Computed values

optB88-vdW gives WRu4Ag3 (I4/mmm) (remark: doubtful: it includes the strain energy of another functional's geometry) a formation energy of 0.5 eV/atom.